Within r2SCAN+SOC, N3 Nb1 Zr3(001) surface (Cmcm) (11.5 Å film) (remark: doubtful: it includes the strain energy of another functional's geometry) is found to have a specific surface energy of 1.69 J m-2.

Within GGA-PBEsol, the neutral germanium vacancy (VGe) in Ge2 Sn1 Yb2 (P4/mbm) (30-atom cell) (remark: doubtful: the average over energy may be far from the value at the Fermi level itself, and can even change the other way) is found to have a mean density of states in a window of roughly ±0.4 eV centred on EF of 4.263 states/eV per atom.

A calcium-for-barium substitution (CaBa) in Ba2 Sr2 Zn1 (I4/mmm) (10% Ca) was studied in r2SCAN meta-GGA, where its cell length a equals 4.152 angstrom, its lattice constant c equals 27.76 angstrom, its ⟨d⟩ from the doped site to its 13 NNs equals 3.964 angstrom and its change in average atomic volume equals -2.099 %.

The (110) surface of PtNi4 (I4/m) (4.0 Å film) was studied in HISS, where its work function φ equals 4.25 eV.

Within GGA-PBEsol, the neutral germanium vacancy (VGe) (site 7 of 11) in Ge15 Sn1 (Amm2) (32-atom cell, Sn-rich) (remark: doubtful) is found to have a formation enthalpy of 1.41 eV.

Within r2SCAN meta-GGA, Ni2 Ru6 Sc3 Y1 (R3m) is found to have a V/N of 15.9 Å^3/atom.

Within SCAN, Ba1 Ca3 N2 Sb2 Zn2 (Pm) (remark: doubtful: it includes the strain energy of another functional's geometry) is found to have a mixing energy relative to Ca₂ZnNSb and Ba₂ZnNSb in the P21/m structure of 12.48 meV atom⁻¹.

Within HSE06 hybrid DFT, Cu substituting for Ru in SrRu2GeAs (I4mm) (1 in 10) is found to have a ΔE_sub of 0.91 eV.

A neutral La vacancy in MgLaRu (P31m) (27-atom cell) was studied in r2SCAN+D3(BJ)-ATM, where its mean density of states in a window of roughly ±0.4 eV centred on EF equals 0.531 states/eV per atom.

Within rigid-ion Morse (force field), the (100) surface of ZrTiO4 (P-421m) (7.1 Å film) is found to have a specific surface energy of 2.12 J m-2.

Within r2SCAN meta-GGA, the neutral tin vacancy (VSn) (site 2 of 2) in Cd2 Mg1 Se5 Sn2 (Cm) (30-atom cell) is found to have a mean radial shift ⟨Δr⟩ of the defect's first neighbours (negative if inward) of 0.086 angstrom and a largest host-atom relaxation distance of 0.165 angstrom.

Ga1 Ti2(001) surface (Cmcm) (11.3 Å film) was studied in r2SCAN+SOC, where its work function φ equals 4.33 eV.

Within GGA-PBEsol, a nickel-for-tantalum substitution (NiTa) in anti-CdI2-type ditantalum carbide (1 in 18) is found to have a mean density of states in a window of roughly ±0.4 eV centred on EF of 0.357 states/eV per atom.

The (11-20) surface of K2SiH6 (P-3m1) (5.3 Å film) was studied in HSE06 hybrid DFT, where its calculated band gap equals 2.26 eV.

aluminum(III) oxide(010) surface (C2/c) (8.6 Å film) was studied in GGA-PBEsol, where its specific surface energy equals 1.67 J m-2. Experiment gives Al2O3 (phase not stated) a mean surface energy of 0.905 J/m² (face).

digallium pentatelluride (C2/m) was studied in r2SCAN+D3(BJ), where its cell length a equals 13.38 angstrom, its lattice constant b equals 4.172 angstrom and its lattice constant c equals 9.969 angstrom.

A manganese-for-copper substitution (MnCu) in stannite-type Cu₂HgSnTe₄ (1 in 8) was studied in PBEsol+U (remark: doubtful: the moment doesn't fit the electron count, so bands are partly filled on this k-mesh), where its net spin magnetization integrated over the cell equals 4.998 μ_B and its maximum spin magnetic moment on a single atom equals 4.507 μ_B.

Sc4 Y1(110) surface (I4/mmm) (7.0 Å film) was studied in r2SCAN meta-GGA, where its specific surface energy equals 1.15 J m-2.

K1 Mo3 Te3 (P6₃/m) was studied in r2SCAN-L, where its V/N equals 27.3 Å^3/atom.

The neutral zinc vacancy (VZn) in Y1 Zn4 Zr1 (F-43m) (24-atom cell) was studied in HSE06 hybrid DFT, where its mean density of states in a window of roughly ±0.4 eV centred on EF equals 0.748 states/eV per atom.

Within r2SCAN meta-GGA, the (110) surface of Zr3FeN (Cmcm) (9.3 Å film) is found to have a mean density of states in a window of roughly ±0.2 eV centred on EF of 0.792 states/eV per atom.

Within r2SCAN meta-GGA, Au substituting for Ti in cubic SrTiO3 (Pm-3m) (12.5% Au) (remark: doubtful) is found to have a net spin magnetization integrated over the cell of 0.407 μ_B and a maximum spin magnetic moment on a single atom of 0.195 μ_B.

Au1 Ga6 Ru5(001) surface (Immm) (6.4 Å film) was studied in r2SCAN meta-GGA, where its calculated band gap equals 0.00 eV.

VNbO4 (Pbcn) was studied in GGA-PBEsol, where its longitudinal wave speed cL in a polycrystal equals 8.373 km/s, its vt (polycrystal) equals 4.385 km/s and its elastic-constant Debye temperature TD equals 665.6 K.

Br4 Cd1 Ge1 (C2/m) was studied in GLLB-SC, where its calculated minimum direct energy gap equals 4.139 eV.

Ga2 O5 Si1 (Cmcm) was studied in BEEF-vdW (remark: doubtful: it includes the strain energy of another functional's geometry), where its enthalpy of formation equals -2.07 eV per atom.

Within optB88-vdW, As3 Bi1 Mg4 Rb4 (I4mm) (remark: doubtful: it includes the strain energy of another functional's geometry) is found to have a mixing energy relative to RbMgAs and RbMgBi in the P4/nmm structure of 16.38 meV atom⁻¹.

Within vdW-DF-cx, the (001) surface of Ru4Ni (Immm) (19.6 Å film) is found to have a mean density of states in a window of roughly ±0.2 eV centred on EF of 1.073 states/eV per atom.

Sc substituting for Zr in Zr2FeAl3 (R-3m) (1 in 8) was studied in BEEF-vdW (remark: doubtful: it includes the strain energy of another functional's geometry), where its ΔE_sub equals 0.12 eV.

Within HSE06 hybrid DFT, Cd2 Hg1 Mg1 Te4 (I-4) is found to have a V/N of 34.9 Å^3/atom.

The (10-10) surface of Sr3PdSn3Bi2 (P-62m) (21.2 Å film) was studied in r2SCAN+SOC, where its work function φ equals 2.78 eV.

Within r2SCAN+rVV10, a phosphorus-for-selenium substitution (PSe) (site 4 of 4) in Ga3 S1 Se2 (P3m1) (1 in 12) is found to have a ΔE_sub of 1.66 eV.